Calculated properties

At the r2SCAN level, the point defect V$_{Mn}^{×}$ in Mn$_{3}$Ti$_{2}$Si (space group P6$_{3}$/mmc, no. 194) (vs. pure elements, 36 atoms/cell) shows a formation energy of 2.10 eV.

According to PET-OMat-S (machine-learned potential), PdNaKS$_{2}$ (space group Cmc2$_{1}$, no. 36) has a formation energy of -0.88 eV/atom.

According to WC, Rb3K2CuP2 (space group R-3m) has a formation energy of -0.26 eV/atom.

According to PET-OMat-S (machine-learned potential), Ni5Pd3Au6Al2 (space group C2) has a formation energy of -0.20 eV/atom.

According to PET-OMat-S+D3(BJ) (machine-learned potential), Al$_{2}$InPSb$_{2}$ (space group Imm2, no. 44) has a shear modulus (Hill average) of 28.56 GPa, a Young's modulus (Hill average) of 73.65 GPa, a Poisson's ratio (Hill average) of 0.289, a longitudinal speed of sound in a polycrystal of 4.656 km/s, a transverse speed of sound in a polycrystal of 2.536 km/s and an elastic Debye temperature of 278.6 K.

At the PBEsol level, AlGa$_{6}$TiAs$_{8}$ (space group P1, no. 1) (near pair) (remark: doubtful) shows a net spin moment of the cell of 0.204 μB, a largest spin moment on one atom of 0.107 μB and an interaction energy of the pair (negative for attraction) of -0.222 eV.

At the SCAN level, LaSrAsS (11$\bar{2}$0) (space group R3m, no. 160) (slab thickness = 6.5 Å) (remark: doubtful: it includes the strain energy of another functional's geometry) shows a surface energy of 1.09 J/m2.

At the HSE06 level, the point defect Rb$_{Cs}$ (8-fold site) in MnCs$_{3}$H$_{5}$ (space group I4/mcm, no. 140) (1 of 12 replaced) shows a substitution energy of 0.05 eV.

According to EAM (force field), CuNi$_{3}$Co$_{3}$ (space group P6$_{3}$/m, no. 176) has an elastic constant C44 of 57.29 GPa, a Poisson's ratio (Hill average) of 0.317, a longitudinal speed of sound in a polycrystal of 5.424 km/s, a transverse speed of sound in a polycrystal of 2.806 km/s and an elastic Debye temperature of 418.6 K.

At the r2SCAN level, Ge15Si (space group P1) shows a lattice constant a of 3.996 Å, a lattice constant b of 6.907 Å and a lattice constant c of 13.70 Å.

According to r2SCAN, AgK$_{2}$Fr$_{3}$Sb$_{2}$ (space group R$\bar{3}$m, no. 166) has a lattice constant a of 6.349 Å and a lattice constant c of 29.79 Å.

According to PBEsol, Hf$_{2}$Cu$_{2}$Sc$_{2}$AsS$_{7}$ (space group P2$_{1}$/m, no. 11) (intermediate defect pair) (remark: doubtful: the cell, or its vacuum, may be too small for this result) has an interaction energy of the pair (negative for attraction) of -0.189 eV.

At the r2SCAN level, Cu$_{2}$Ti$_{3}$O (001) (space group P4$_{1}$32, no. 213) (slab thickness = 10.0 Å) shows a surface energy of 2.19 J/m2.

At the HSE06 level, WCr$_{3}$Ta$_{4}$N$_{4}$ (space group I4mm, no. 107) shows a computed band gap of 0.00 eV.

At the r2SCAN level, Ga$_{2}$MnTiY$_{2}$B (space group Cm, no. 8) shows a formation energy of -0.46 eV/atom.

According to HSE06, La substituting for Sr in SrPt3P (space group C2/m) (1 in 6) (remark: doubtful: the cells may differ in a second way, such as a distortion that only some of them made, so their differences needn't come from the stated change) has a substitution energy of -1.45 eV.